{"compound": "Cu2ZnGe0.75Sn0.25S4", "space_group": "I-42m", "system": "random mixed crystal", "method": "HSE", "calculated Eg bowing factor [eV]": 0.11}
{"compound": "Sr2P", "space_group": "R-3m", "method": "r2SCAN+rVV10", "calculated energy band gap [eV]": 0.00}